Calculations on the tantalum nitride Ta$_{5}$N$_{6}$ (P$\bar{6}$2m) with r2SCAN yield an enthalpy of formation of -1.00 eV/atom.
Calculations on ThAsSe (P4/nmm) with r2SCAN+rVV10 yield a theoretical density of 8.86 g cm⁻³, an E$_{compound}$ − E$_{competing}$ phases of 7 meV atom⁻¹, a crystal binding energy relative to isolated atoms of 5.70 eV/atom and an electronic DOS g(E$_{F}$) of 0.33 per eV per atom.
With r2SCAN+U+rVV10, we obtain for the manganese molybdenum bromide MnMoBr$_{5}$ (C2/m) a calculated band gap of 2.66 eV.
With r2SCAN+rVV10, we obtain for Re$_{2}$Te$_{3}$S (P$\bar{1}$) a V/N of 24.0 Å³ per atom.